Relaxed structures from a DFT study of a Ge vacancy near the interface of pseudomorphic Si on Si0.75Ge0.25(001)

They can include metastable forms and reference structures, such as a clean host or a free molecule. Learned potentials proposed many of the starting structures, and made any amorphous part.

A periodic cell (Ge29Si210, charge -1, net moment 1 μB), relaxed in r2SCAN:
239
Lattice="12.287 0 0 0 12.287 0 0 0 32.6992" pbc="T T T"
Si 7.989 0.605 0.695
Si 11.672 1.873 0.701
Si 3.066 3.062 0.718
Si 6.743 4.328 0.698
Ge 10.44 5.528 0.722
Si 1.847 6.748 0.716
Si 5.521 8 0.713
Ge 9.206 9.221 0.721
Ge 0.634 10.407 0.698
Si 4.309 11.673 0.721
Ge 0.014 0.028 2.089
Si 3.694 1.228 2.08
Ge 7.38 2.467 2.084
Si 11.073 3.67 2.107
Si 2.431 4.898 2.062
Si 6.164 6.167 2.057
Si 9.842 7.379 2.121
Si 1.243 8.561 2.109
Si 4.904 9.83 2.087
Si 8.553 11.082 2.089
Ge 4.29 5.55 3.434
Si 7.987 6.775 3.433
Si 1.883 0.618 3.461
Si 5.522 1.816 3.454
Si 9.25 3.06 3.471
Si 0.611 4.319 3.456
Si 11.689 7.971 3.472
Si 3.071 9.222 3.46
Si 6.734 10.45 3.455
Ge 10.405 11.678 3.492
Si 6.146 0.005 4.826
Ge 8.616 4.925 4.842
Si 0.01 6.14 4.848
Si 3.649 7.39 4.83
Si 7.364 8.598 4.78
Si 11.078 9.803 4.819
Si 2.493 11.079 4.811
Si 9.814 1.258 4.882
Ge 1.225 2.46 4.856
Ge 4.918 3.662 4.863
Si 7.963 0.649 6.202
Si 6.772 4.294 6.242
Si 10.484 5.517 6.234
Si 1.845 6.753 6.212
Ge 5.532 7.96 6.188
Ge 9.221 9.17 6.184
Ge 0.631 10.467 6.204
Si 4.303 11.727 6.182
Si 11.646 1.845 6.252
Si 3.062 3.079 6.264
Si 0.009 0.032 7.617
Si 3.695 1.241 7.595
Si 7.372 2.464 7.593
Si 11.068 3.686 7.616
Si 2.456 4.925 7.596
Si 6.138 6.109 7.598
Si 9.816 7.319 7.59
Si 1.232 8.591 7.566
Ge 4.929 9.881 7.574
Ge 8.617 11.082 7.59
Si 7.98 6.711 8.938
Si 1.859 0.642 8.964
Si 5.532 1.874 8.951
Si 9.213 3.06 8.961
Si 0.632 4.299 8.975
Si 4.304 5.493 8.956
Ge 11.667 7.992 8.964
Ge 3.044 9.254 8.985
Si 6.77 10.46 8.971
Si 10.477 11.687 8.982
Ge 6.164 0.029 10.345
Si 9.827 1.225 10.322
Si 1.293 2.476 10.338
Si 4.902 3.676 10.347
Si 8.559 4.884 10.313
Si 0.026 6.132 10.334
Ge 7.382 8.585 10.327
Ge 3.695 7.34 10.357
Si 11.063 9.859 10.361
Si 2.434 11.123 10.366
Si 8.021 0.643 11.733
Ge 11.705 1.814 11.685
Si 6.74 4.281 11.709
Ge 10.414 5.555 11.674
Si 1.826 6.736 11.731
Si 5.547 7.951 11.737
Si 9.226 9.25 11.716
Si 0.624 10.451 11.71
Si 3.108 3.041 11.761
Ge 4.27 11.783 11.793
Si 1.255 8.607 13.048
Si 7.374 2.463 13.063
Ge 11.054 3.689 13.104
Si 2.477 4.908 13.068
Si 6.137 6.114 13.086
Si 9.785 7.405 13.063
Ge 4.928 9.821 13.099
Si 8.61 11.078 13.078
Si 0.04 12.262 13.098
Si 3.851 1.365 13.287
Si 1.907 0.606 14.409
Si 9.155 3.094 14.443
Si 0.659 4.29 14.433
Si 7.971 6.764 14.434
Ge 11.662 8.019 14.418
Si 10.46 11.672 14.424
Si 4.311 5.466 14.453
Si 3.058 9.187 14.462
Si 6.78 10.493 14.465
Si 6.099 0.069 15.739
Si 4.927 3.514 15.657
Ge 9.798 1.233 15.807
Ge 1.24 2.428 15.819
Si 8.567 4.924 15.802
Ge 0.011 6.121 15.821
Si 3.694 7.336 15.788
Si 7.37 8.615 15.789
Si 11.044 9.864 15.817
Si 2.454 11.053 15.789
Si 7.91 0.607 17.146
Si 3.136 3.077 17.136
Si 6.692 4.26 17.085
Si 5.527 7.985 17.138
Si 4.304 11.684 17.119
Si 11.657 1.844 17.193
Si 10.406 5.512 17.17
Si 1.879 6.756 17.183
Si 9.204 9.218 17.154
Si 0.614 10.454 17.153
Si 3.687 1.226 18.496
Si 7.352 2.466 18.491
Si 11.041 3.686 18.529
Si 2.473 4.895 18.508
Si 6.133 6.118 18.471
Si 9.82 7.372 18.508
Si 1.231 8.606 18.507
Si 4.91 9.835 18.486
Si 8.576 11.062 18.501
Si 12.28 12.284 18.522
Si 7.968 6.748 19.844
Si 1.845 0.617 19.858
Si 5.524 1.84 19.857
Si 9.192 3.066 19.861
Si 0.616 4.3 19.858
Si 4.305 5.527 19.857
Si 11.67 7.984 19.855
Si 3.073 9.223 19.856
Si 6.744 10.439 19.856
Si 10.427 11.668 19.857
Si 9.818 1.225 21.213
Si 1.224 2.457 21.213
Si 4.912 3.683 21.213
Si 8.59 4.914 21.21
Si 12.286 6.142 21.211
Si 3.684 7.373 21.206
Si 7.36 8.592 21.205
Si 11.049 9.825 21.21
Si 2.456 11.061 21.213
Si 6.138 12.285 21.212
Si 7.98 0.608 22.568
Si 11.665 1.841 22.562
Si 3.067 3.074 22.565
Si 6.752 4.298 22.568
Si 10.438 5.527 22.56
Si 1.841 6.76 22.563
Si 5.523 7.985 22.566
Si 9.206 9.208 22.561
Si 0.608 10.444 22.562
Si 4.297 11.674 22.567
Si 12.281 0 23.918
Si 3.681 1.23 23.92
Si 7.369 2.454 23.92
Si 11.053 3.685 23.917
Si 2.453 4.916 23.919
Si 6.138 6.142 23.92
Si 9.824 7.368 23.917
Si 1.224 8.602 23.917
Si 4.911 9.829 23.919
Si 8.596 11.052 23.92
Si 1.837 0.616 25.272
Si 5.525 1.842 25.273
Si 9.211 3.068 25.273
Si 0.609 4.302 25.272
Si 4.295 5.529 25.273
Si 7.983 6.754 25.273
Si 11.668 7.986 25.271
Si 3.067 9.217 25.271
Si 6.753 10.441 25.274
Si 10.44 11.671 25.274
Si 9.827 1.228 26.63
Si 1.225 2.46 26.627
Si 4.911 3.685 26.626
Si 8.595 4.91 26.628
Si 12.282 6.144 26.628
Si 3.682 7.373 26.624
Si 7.371 8.598 26.627
Si 11.056 9.829 26.628
Si 2.454 11.061 26.625
Si 6.139 12.285 26.627
Si 7.98 0.614 27.982
Si 11.671 1.846 27.984
Si 3.07 3.073 27.981
Si 6.752 4.297 27.983
Si 10.438 5.525 27.981
Si 1.841 6.76 27.979
Si 5.527 7.983 27.976
Si 9.213 9.216 27.982
Si 0.614 10.445 27.979
Si 4.296 11.674 27.982
Si 0.003 0.002 29.334
Si 3.684 1.232 29.339
Si 7.365 2.454 29.339
Si 11.056 3.687 29.343
Si 2.457 4.919 29.333
Si 6.134 6.141 29.334
Si 9.823 7.369 29.332
Si 1.231 8.604 29.334
Si 4.916 9.826 29.328
Si 8.599 11.061 29.337
Si 1.844 0.616 30.693
Si 5.524 1.844 30.701
Si 9.208 3.068 30.692
Si 0.62 4.305 30.691
Si 4.294 5.531 30.697
Si 7.975 6.759 30.683
Si 11.67 7.982 30.677
Si 3.081 9.211 30.688
Si 6.752 10.445 30.687
Si 10.447 11.681 30.685
Si 1.231 2.461 32.048
Si 8.574 4.913 32.032
Si 0.019 6.155 32.039
Si 7.343 8.595 32.035
Si 11.055 9.827 32.014
Si 2.495 11.063 32.033
Si 9.833 1.23 32.053
Si 4.902 3.689 32.057
Si 3.684 7.373 32.059
Si 6.143 12.284 32.051

A periodic cell (Ge29Si210, charge -1, net moment 1 μB), relaxed in r2SCAN:
239
Lattice="12.287 0 0 0 12.287 0 0 0 32.6992" pbc="T T T"
Si 7.988 0.606 0.696
Si 11.671 1.873 0.702
Si 3.065 3.063 0.719
Si 6.742 4.328 0.698
Ge 10.439 5.528 0.723
Si 1.846 6.749 0.717
Si 5.52 8.001 0.714
Ge 9.206 9.222 0.722
Ge 0.633 10.407 0.699
Si 4.308 11.674 0.722
Ge 0.012 0.028 2.09
Si 3.692 1.229 2.081
Ge 7.378 2.468 2.084
Si 11.071 3.67 2.108
Si 2.429 4.899 2.063
Si 6.162 6.167 2.058
Si 9.84 7.38 2.122
Si 1.241 8.562 2.11
Si 4.902 9.831 2.089
Si 8.552 11.082 2.09
Ge 4.288 5.551 3.434
Si 7.984 6.776 3.433
Si 1.88 0.619 3.462
Si 5.519 1.817 3.455
Si 9.248 3.061 3.471
Si 0.609 4.32 3.457
Si 11.687 7.972 3.473
Si 3.067 9.224 3.462
Si 6.732 10.452 3.456
Ge 10.402 11.678 3.494
Si 6.143 0.007 4.827
Ge 8.613 4.926 4.842
Si 0.006 6.141 4.849
Si 3.646 7.391 4.83
Si 7.362 8.6 4.78
Si 11.074 9.803 4.821
Si 2.487 11.08 4.814
Si 9.811 1.259 4.882
Ge 1.221 2.461 4.858
Ge 4.915 3.663 4.864
Si 7.96 0.652 6.203
Si 6.769 4.295 6.243
Si 10.479 5.518 6.236
Si 1.841 6.755 6.212
Ge 5.529 7.963 6.188
Ge 9.217 9.17 6.187
Ge 0.624 10.47 6.208
Si 4.3 11.729 6.183
Si 11.642 1.847 6.254
Si 3.059 3.081 6.264
Si 0 0.036 7.624
Si 3.691 1.243 7.595
Si 7.368 2.465 7.595
Si 11.061 3.687 7.618
Si 2.452 4.927 7.596
Si 6.136 6.112 7.597
Si 9.81 7.318 7.594
Si 1.228 8.592 7.566
Ge 4.926 9.883 7.575
Ge 8.614 11.084 7.59
Si 7.974 6.707 8.944
Si 1.853 0.644 8.963
Si 5.527 1.876 8.952
Si 9.206 3.061 8.966
Si 0.626 4.303 8.972
Si 4.301 5.497 8.953
Ge 11.663 7.994 8.963
Ge 3.04 9.255 8.983
Si 6.768 10.463 8.969
Si 10.465 11.694 8.992
Ge 6.168 0.032 10.345
Si 9.807 1.23 10.339
Si 1.282 2.48 10.334
Si 4.901 3.683 10.345
Si 8.547 4.879 10.323
Si 0.02 6.134 10.334
Ge 7.381 8.588 10.325
Ge 3.692 7.343 10.356
Si 11.06 9.861 10.361
Si 2.43 11.125 10.363
Ge 11.697 1.817 11.686
Si 3.098 3.054 11.747
Si 6.733 4.266 11.726
Ge 10.409 5.554 11.674
Si 1.821 6.739 11.728
Si 5.546 7.955 11.733
Si 9.225 9.252 11.714
Si 0.622 10.454 11.71
Si 7.995 0.667 11.762
Ge 4.271 11.784 11.784
Si 1.253 8.611 13.046
Si 7.262 2.443 13.137
Ge 11.034 3.685 13.108
Si 2.467 4.912 13.066
Si 6.134 6.117 13.08
Si 9.783 7.406 13.063
Ge 4.926 9.824 13.096
Si 8.613 11.084 13.073
Si 0.043 12.266 13.097
Si 3.848 1.378 13.256
Si 1.915 0.614 14.404
Si 9.121 3.082 14.433
Si 0.647 4.288 14.429
Si 4.305 5.483 14.447
Si 7.972 6.752 14.432
Ge 11.661 8.018 14.417
Si 10.463 11.671 14.424
Si 3.057 9.191 14.46
Si 6.797 10.458 14.456
Si 4.945 3.534 15.627
Ge 9.805 1.236 15.801
Ge 1.246 2.432 15.815
Si 8.575 4.916 15.801
Ge 0.013 6.122 15.82
Si 3.693 7.344 15.788
Si 7.38 8.596 15.792
Si 11.049 9.864 15.816
Si 2.457 11.057 15.783
Si 6.147 12.264 15.796
Si 3.154 3.077 17.116
Si 6.696 4.263 17.08
Si 5.53 7.982 17.139
Si 4.3 11.674 17.129
Si 7.941 0.602 17.167
Si 11.663 1.845 17.189
Si 10.41 5.51 17.168
Si 1.882 6.755 17.182
Si 9.211 9.214 17.155
Si 0.619 10.455 17.151
Si 3.695 1.231 18.491
Si 7.354 2.468 18.49
Si 11.047 3.684 18.527
Si 2.482 4.891 18.499
Si 6.136 6.115 18.471
Si 9.825 7.368 18.508
Si 1.235 8.606 18.506
Si 4.913 9.828 18.492
Si 8.589 11.052 18.513
Si 12.285 12.284 18.52
Si 7.972 6.746 19.843
Si 1.852 0.618 19.853
Si 5.528 1.838 19.857
Si 9.196 3.065 19.859
Si 0.624 4.297 19.852
Si 4.308 5.524 19.856
Si 11.675 7.982 19.855
Si 3.075 9.218 19.859
Si 6.748 10.436 19.86
Si 10.439 11.664 19.864
Si 9.821 1.224 21.212
Si 1.229 2.455 21.21
Si 4.915 3.681 21.212
Si 8.594 4.912 21.21
Si 0.005 6.139 21.209
Si 3.687 7.368 21.209
Si 7.364 8.589 21.207
Si 11.057 9.822 21.214
Si 2.46 11.061 21.211
Si 6.142 12.284 21.212
Si 7.984 0.606 22.568
Si 11.669 1.841 22.561
Si 3.07 3.072 22.565
Si 6.756 4.296 22.568
Si 10.443 5.525 22.559
Si 1.844 6.757 22.564
Si 5.526 7.982 22.567
Si 9.21 9.206 22.562
Si 0.615 10.443 22.564
Si 4.3 11.673 22.567
Si 3.684 1.229 23.92
Si 7.372 2.452 23.921
Si 11.056 3.684 23.917
Si 2.456 4.914 23.92
Si 6.141 6.139 23.921
Si 9.829 7.366 23.917
Si 1.229 8.6 23.919
Si 4.914 9.827 23.919
Si 8.599 11.051 23.921
Si 12.284 12.286 23.918
Si 1.84 0.615 25.272
Si 5.527 1.84 25.273
Si 9.214 3.067 25.273
Si 0.612 4.3 25.273
Si 4.298 5.527 25.274
Si 7.987 6.753 25.273
Si 11.671 7.985 25.272
Si 3.071 9.215 25.273
Si 6.756 10.439 25.274
Si 10.443 11.67 25.274
Si 9.829 1.227 26.631
Si 1.227 2.459 26.628
Si 4.913 3.683 26.627
Si 8.598 4.909 26.628
Si 12.284 6.143 26.629
Si 3.684 7.372 26.625
Si 7.373 8.597 26.627
Si 11.058 9.828 26.628
Si 2.456 11.06 26.626
Si 6.141 12.284 26.628
Si 7.982 0.613 27.982
Si 11.673 1.845 27.985
Si 3.072 3.072 27.982
Si 6.753 4.296 27.983
Si 10.44 5.524 27.982
Si 1.843 6.759 27.98
Si 5.529 7.982 27.977
Si 9.214 9.216 27.983
Si 0.615 10.444 27.98
Si 4.297 11.673 27.983
Si 0.004 0.001 29.335
Si 3.685 1.231 29.34
Si 7.366 2.453 29.34
Si 11.057 3.687 29.344
Si 2.458 4.918 29.334
Si 6.135 6.14 29.334
Si 9.823 7.368 29.332
Si 1.232 8.603 29.335
Si 4.917 9.825 29.329
Si 8.6 11.06 29.338
Si 1.844 0.615 30.694
Si 5.524 1.844 30.702
Si 9.208 3.068 30.693
Si 0.62 4.305 30.691
Si 4.295 5.531 30.698
Si 7.975 6.759 30.684
Si 11.67 7.982 30.678
Si 3.081 9.21 30.689
Si 6.753 10.445 30.688
Si 10.447 11.681 30.686
Si 1.23 2.461 32.049
Si 8.574 4.913 32.033
Si 0.019 6.155 32.039
Si 7.343 8.595 32.036
Si 11.055 9.826 32.015
Si 2.495 11.062 32.034
Si 9.833 1.23 32.053
Si 4.902 3.689 32.058
Si 3.683 7.373 32.06
Si 6.143 12.284 32.052

A periodic cell (Ge29Si210), relaxed in r2SCAN:
239
Lattice="12.287 0 0 0 12.287 0 0 0 32.6992" pbc="T T T"
Si 7.982 0.602 0.704
Si 11.666 1.879 0.711
Si 3.059 3.065 0.721
Si 6.736 4.328 0.703
Ge 10.432 5.53 0.73
Si 1.838 6.751 0.719
Si 5.514 8 0.715
Ge 9.2 9.221 0.728
Ge 0.628 10.409 0.702
Si 4.302 11.674 0.724
Ge 0.006 0.029 2.096
Si 3.687 1.23 2.083
Ge 7.373 2.467 2.091
Si 11.068 3.678 2.122
Si 2.423 4.902 2.067
Si 6.153 6.169 2.062
Si 9.834 7.381 2.133
Si 1.235 8.564 2.115
Si 4.896 9.83 2.091
Si 8.544 11.077 2.102
Ge 4.278 5.554 3.44
Si 7.972 6.778 3.442
Si 1.875 0.621 3.466
Si 5.512 1.817 3.459
Si 9.242 3.061 3.483
Si 0.609 4.332 3.472
Si 11.683 7.977 3.483
Si 3.063 9.225 3.466
Si 6.72 10.446 3.468
Ge 10.397 11.679 3.503
Si 6.134 0.006 4.832
Ge 8.599 4.928 4.849
Si 3.638 7.394 4.842
Si 7.343 8.592 4.8
Si 11.069 9.806 4.834
Si 2.487 11.082 4.817
Si 9.806 1.258 4.896
Ge 1.218 2.464 4.861
Ge 4.903 3.664 4.866
Si 0.012 6.158 4.871
Si 7.945 0.653 6.212
Si 6.751 4.295 6.25
Si 10.472 5.524 6.231
Ge 5.509 7.949 6.22
Ge 9.204 9.173 6.193
Ge 0.63 10.472 6.215
Si 4.293 11.731 6.193
Si 11.645 1.845 6.261
Si 3.052 3.082 6.273
Si 1.85 6.781 6.251
Si 0.017 0.031 7.63
Si 3.682 1.244 7.608
Si 7.34 2.467 7.602
Si 11.046 3.691 7.606
Si 2.443 4.925 7.611
Si 6.106 6.083 7.635
Si 9.804 7.321 7.59
Si 1.248 8.633 7.619
Ge 4.919 9.889 7.593
Ge 8.602 11.089 7.599
Si 9.189 3.066 8.942
Si 7.967 6.704 8.937
Si 1.86 0.652 8.995
Si 5.505 1.871 8.979
Si 0.599 4.32 8.963
Si 4.266 5.45 9.015
Ge 11.657 8.004 8.961
Si 6.757 10.459 8.988
Si 10.476 11.686 8.972
Ge 3.068 9.329 9.071
Si 9.815 1.23 10.281
Si 1.243 2.498 10.324
Si 8.531 4.877 10.306
Si 0.002 6.141 10.329
Ge 7.39 8.582 10.323
Ge 6.153 0.033 10.374
Si 4.817 3.591 10.45
Ge 3.686 7.346 10.369
Si 11.074 9.869 10.355
Si 2.502 11.241 10.51
Ge 11.661 1.822 11.649
Si 8.05 0.627 11.693
Si 6.712 4.264 11.698
Ge 10.39 5.554 11.663
Si 1.804 6.741 11.719
Si 5.555 7.951 11.725
Si 9.238 9.246 11.707
Si 0.633 10.47 11.712
Si 2.95 2.933 11.868
Ge 4.373 11.989 12.059
Si 7.357 2.425 13.04
Si 1.252 8.615 13.042
Ge 11.027 3.686 13.085
Si 2.424 4.895 13.058
Si 6.135 6.109 13.074
Si 9.782 7.402 13.056
Ge 4.953 9.825 13.099
Si 8.618 11.069 13.062
Si 0.003 12.283 13.065
Si 1.911 0.739 14.207
Si 5.466 1.611 14.203
Si 9.15 3.077 14.437
Si 0.609 4.321 14.432
Si 4.279 5.484 14.405
Si 7.973 6.744 14.424
Ge 11.658 8.026 14.405
Si 3.067 9.198 14.437
Si 10.452 11.672 14.419
Si 6.826 10.409 14.466
Si 4.872 3.535 15.628
Si 2.49 11.147 15.653
Ge 9.804 1.227 15.796
Ge 1.234 2.44 15.757
Si 8.57 4.907 15.785
Ge 12.276 6.143 15.823
Si 3.689 7.342 15.777
Si 7.4 8.57 15.803
Si 11.055 9.872 15.801
Si 6.149 12.256 15.757
Si 3.105 3.053 17.12
Si 6.701 4.228 17.059
Si 5.529 7.97 17.127
Si 0.649 10.501 17.078
Si 4.294 11.665 17.098
Si 7.946 0.593 17.161
Si 11.664 1.836 17.169
Si 10.399 5.507 17.168
Si 1.875 6.76 17.168
Si 9.228 9.205 17.155
Si 6.118 6.093 18.447
Si 3.691 1.211 18.48
Si 7.349 2.448 18.485
Si 11.049 3.678 18.509
Si 2.474 4.895 18.487
Si 9.826 7.363 18.508
Si 1.247 8.636 18.461
Si 4.903 9.822 18.47
Si 8.587 11.041 18.501
Si 0.007 12.283 18.496
Si 1.849 0.612 19.846
Si 5.519 1.831 19.85
Si 9.198 3.058 19.846
Si 0.622 4.292 19.841
Si 4.301 5.516 19.848
Si 7.963 6.728 19.823
Si 11.687 7.994 19.827
Si 3.073 9.22 19.843
Si 6.739 10.43 19.843
Si 10.44 11.662 19.843
Si 9.822 1.217 21.199
Si 1.228 2.452 21.202
Si 4.91 3.675 21.206
Si 8.592 4.905 21.197
Si 0.012 6.146 21.186
Si 3.682 7.368 21.193
Si 7.351 8.578 21.186
Si 11.055 9.821 21.196
Si 2.457 11.057 21.204
Si 6.137 12.276 21.203
Si 10.446 5.528 22.539
Si 9.203 9.199 22.54
Si 7.981 0.601 22.556
Si 11.667 1.838 22.551
Si 3.067 3.068 22.56
Si 6.754 4.291 22.559
Si 1.844 6.755 22.554
Si 5.519 7.978 22.556
Si 0.609 10.44 22.554
Si 4.296 11.669 22.561
Si 3.68 1.225 23.915
Si 7.369 2.447 23.911
Si 11.055 3.685 23.903
Si 2.453 4.913 23.912
Si 6.137 6.136 23.912
Si 9.825 7.364 23.903
Si 1.224 8.598 23.91
Si 4.909 9.823 23.912
Si 8.594 11.043 23.906
Si 12.28 12.283 23.91
Si 1.835 0.613 25.267
Si 5.525 1.838 25.268
Si 9.212 3.068 25.263
Si 0.608 4.3 25.265
Si 4.295 5.525 25.268
Si 7.984 6.751 25.263
Si 11.665 7.983 25.263
Si 3.065 9.213 25.267
Si 6.752 10.437 25.267
Si 10.437 11.666 25.264
Si 9.824 1.225 26.622
Si 1.222 2.458 26.623
Si 4.91 3.681 26.622
Si 8.594 4.907 26.622
Si 12.279 6.141 26.623
Si 3.68 7.37 26.62
Si 7.37 8.595 26.621
Si 11.053 9.826 26.622
Si 2.451 11.058 26.622
Si 6.137 12.282 26.623
Si 7.978 0.613 27.978
Si 11.667 1.843 27.98
Si 3.067 3.072 27.979
Si 6.75 4.295 27.98
Si 10.434 5.523 27.978
Si 1.837 6.758 27.976
Si 5.525 7.981 27.973
Si 9.21 9.215 27.979
Si 0.61 10.443 27.977
Si 4.293 11.672 27.98
Si 12.286 0 29.333
Si 3.68 1.231 29.338
Si 7.362 2.453 29.338
Si 11.05 3.685 29.342
Si 2.452 4.917 29.333
Si 6.13 6.139 29.332
Si 9.818 7.367 29.331
Si 1.225 8.602 29.333
Si 4.913 9.824 29.327
Si 8.596 11.061 29.337
Si 1.838 0.616 30.694
Si 5.52 1.844 30.702
Si 9.202 3.067 30.696
Si 0.613 4.304 30.692
Si 4.289 5.531 30.697
Si 7.97 6.758 30.684
Si 11.664 7.982 30.678
Si 3.075 9.211 30.687
Si 6.749 10.445 30.688
Si 10.442 11.682 30.689
Si 8.568 4.913 32.036
Si 0.011 6.155 32.042
Si 7.338 8.595 32.038
Si 11.049 9.826 32.018
Si 2.489 11.063 32.035
Si 9.828 1.231 32.061
Si 1.224 2.462 32.051
Si 4.897 3.689 32.059
Si 3.676 7.373 32.06
Si 6.138 12.284 32.054

A periodic cell (Ge29Si210), relaxed in r2SCAN:
239
Lattice="12.287 0 0 0 12.287 0 0 0 32.6992" pbc="T T T"
Si 7.989 0.607 0.692
Si 11.671 1.873 0.696
Si 3.065 3.061 0.715
Si 6.741 4.328 0.694
Ge 10.44 5.527 0.716
Si 1.847 6.747 0.71
Si 5.521 8 0.71
Ge 9.206 9.222 0.715
Ge 0.634 10.407 0.692
Si 4.309 11.674 0.718
Ge 0.014 0.027 2.082
Si 3.694 1.228 2.076
Ge 7.378 2.468 2.079
Si 11.07 3.67 2.099
Si 2.428 4.896 2.055
Si 6.162 6.167 2.051
Si 9.841 7.379 2.11
Si 1.243 8.561 2.099
Si 4.904 9.831 2.083
Si 8.554 11.083 2.082
Si 5.521 1.816 3.448
Si 0.607 4.319 3.446
Ge 4.286 5.549 3.423
Si 7.987 6.775 3.422
Si 6.736 10.452 3.446
Si 1.881 0.617 3.454
Si 9.249 3.061 3.462
Si 11.688 7.971 3.455
Si 3.067 9.223 3.45
Ge 10.406 11.677 3.483
Si 6.146 0.004 4.817
Ge 1.222 2.46 4.844
Ge 8.616 4.928 4.831
Si 0.002 6.142 4.832
Si 3.642 7.389 4.814
Si 7.369 8.599 4.764
Si 11.08 9.799 4.803
Si 2.486 11.077 4.803
Si 9.813 1.257 4.869
Ge 4.915 3.664 4.853
Si 7.965 0.644 6.189
Si 11.643 1.846 6.238
Si 3.057 3.085 6.249
Si 6.772 4.296 6.227
Si 10.482 5.522 6.224
Si 1.832 6.757 6.193
Ge 5.532 7.96 6.158
Ge 9.23 9.16 6.168
Ge 0.624 10.463 6.197
Si 4.3 11.724 6.167
Ge 4.924 9.869 7.547
Si 12.278 0.03 7.603
Si 3.688 1.242 7.572
Si 7.375 2.463 7.572
Si 11.069 3.688 7.599
Si 2.445 4.936 7.574
Si 6.143 6.121 7.572
Si 9.818 7.318 7.59
Si 1.218 8.585 7.559
Ge 8.627 11.069 7.565
Si 1.846 0.641 8.935
Si 5.529 1.874 8.918
Si 9.217 3.061 8.941
Si 4.296 5.527 8.91
Si 7.976 6.711 8.928
Si 6.78 10.423 8.924
Si 0.626 4.311 8.96
Ge 11.663 7.992 8.978
Ge 3.041 9.239 8.959
Si 10.466 11.683 8.982
Si 9.816 1.232 10.313
Si 1.27 2.473 10.306
Si 4.9 3.713 10.27
Si 8.562 4.88 10.292
Si 0.027 6.125 10.349
Ge 7.383 8.577 10.329
Si 2.407 11.108 10.317
Ge 6.187 12.285 10.264
Ge 3.695 7.346 10.359
Si 11.055 9.866 10.376
Si 7.986 0.652 11.702
Ge 11.697 1.815 11.684
Si 3.112 3.075 11.672
Si 6.721 4.286 11.658
Ge 10.396 5.554 11.679
Si 1.838 6.721 11.743
Si 5.549 7.948 11.749
Si 9.211 9.266 11.731
Si 0.636 10.45 11.714
Ge 4.295 11.71 11.678
Si 4.003 1.364 13.042
Si 7.045 2.381 13.008
Si 0.126 0.005 13.095
Ge 10.939 3.652 13.108
Si 2.459 4.862 13.076
Si 6.128 6.087 13.083
Si 9.771 7.412 13.069
Si 1.268 8.6 13.053
Ge 4.951 9.838 13.109
Si 8.617 11.126 13.082
Si 2.074 0.63 14.393
Si 8.945 3.05 14.412
Si 0.6 4.253 14.424
Si 7.938 6.81 14.44
Ge 11.662 8.02 14.419
Si 10.502 11.708 14.42
Si 4.345 5.319 14.463
Si 3.09 9.145 14.464
Si 6.748 10.664 14.49
Ge 9.769 1.256 15.798
Ge 1.274 2.413 15.806
Si 8.541 4.937 15.792
Ge 0.012 6.11 15.814
Si 3.727 7.257 15.791
Si 7.343 8.706 15.789
Si 11.051 9.88 15.81
Si 2.502 11.038 15.788
Si 6.035 0.287 15.864
Si 5.013 3.396 15.853
Si 5.533 7.988 17.143
Si 0.628 10.466 17.14
Si 7.932 0.625 17.213
Si 11.662 1.844 17.172
Si 3.12 3.047 17.208
Si 6.751 4.278 17.184
Si 10.403 5.501 17.156
Si 1.886 6.742 17.178
Si 9.205 9.235 17.15
Si 4.297 11.686 17.185
Si 11.056 3.684 18.524
Si 2.48 4.907 18.537
Si 6.137 6.147 18.514
Si 9.819 7.371 18.493
Si 1.241 8.608 18.494
Si 4.915 9.822 18.516
Si 8.579 11.051 18.531
Si 12.276 12.286 18.517
Si 3.664 1.208 18.57
Si 7.392 2.472 18.57
Si 11.674 7.984 19.84
Si 1.816 0.611 19.898
Si 5.529 1.841 19.892
Si 9.235 3.072 19.905
Si 0.618 4.299 19.87
Si 4.309 5.535 19.886
Si 7.988 6.755 19.864
Si 3.067 9.221 19.868
Si 6.748 10.431 19.882
Si 10.434 11.668 19.869
Si 9.835 1.219 21.24
Si 1.217 2.461 21.238
Si 4.917 3.688 21.237
Si 8.607 4.922 21.233
Si 0.001 6.151 21.213
Si 3.683 7.38 21.228
Si 7.369 8.59 21.229
Si 11.056 9.819 21.212
Si 2.447 11.053 21.234
Si 6.142 12.28 21.235
Si 7.987 0.607 22.584
Si 11.67 1.841 22.593
Si 3.067 3.075 22.581
Si 6.763 4.301 22.583
Si 10.45 5.536 22.578
Si 1.838 6.762 22.575
Si 5.526 7.985 22.581
Si 9.216 9.209 22.574
Si 0.605 10.435 22.579
Si 4.295 11.672 22.581
Si 3.682 1.23 23.931
Si 7.374 2.454 23.932
Si 11.055 3.69 23.934
Si 2.452 4.918 23.93
Si 6.142 6.142 23.933
Si 9.832 7.373 23.934
Si 1.223 8.599 23.934
Si 4.913 9.829 23.932
Si 8.604 11.052 23.932
Si -0.001 12.282 23.935
Si 1.842 0.614 25.285
Si 5.527 1.842 25.28
Si 9.213 3.072 25.285
Si 0.612 4.303 25.285
Si 4.297 5.529 25.281
Si 7.987 6.756 25.283
Si 11.671 7.986 25.289
Si 3.069 9.216 25.281
Si 6.758 10.441 25.283
Si 10.444 11.671 25.287
Si 6.142 -0.001 26.633
Si 9.829 1.229 26.639
Si 1.227 2.459 26.636
Si 4.912 3.684 26.632
Si 8.596 4.912 26.637
Si 12.284 6.143 26.641
Si 3.684 7.373 26.632
Si 7.373 8.599 26.635
Si 11.059 9.83 26.64
Si 2.458 11.059 26.635
Si 7.982 0.614 27.986
Si 11.673 1.846 27.99
Si 3.072 3.073 27.986
Si 6.752 4.298 27.988
Si 10.439 5.525 27.989
Si 1.843 6.76 27.986
Si 5.528 7.983 27.981
Si 9.214 9.217 27.989
Si 0.617 10.445 27.987
Si 4.299 11.673 27.988
Si 0.005 0.002 29.338
Si 3.686 1.232 29.341
Si 7.365 2.455 29.342
Si 11.056 3.687 29.347
Si 2.459 4.918 29.337
Si 6.134 6.141 29.337
Si 9.823 7.369 29.336
Si 1.232 8.604 29.339
Si 4.918 9.826 29.332
Si 8.599 11.062 29.341
Si 1.845 0.616 30.694
Si 5.524 1.844 30.702
Si 9.208 3.068 30.693
Si 0.621 4.304 30.691
Si 4.295 5.531 30.698
Si 7.974 6.759 30.684
Si 11.671 7.983 30.678
Si 3.082 9.211 30.689
Si 6.753 10.446 30.689
Si 10.447 11.681 30.686
Si 1.231 2.461 32.046
Si 8.573 4.912 32.03
Si 0.019 6.154 32.036
Si 7.342 8.596 32.034
Si 11.055 9.827 32.012
Si 2.496 11.063 32.032
Si 9.833 1.231 32.051
Si 4.902 3.688 32.056
Si 3.684 7.373 32.058
Si 6.143 12.285 32.051
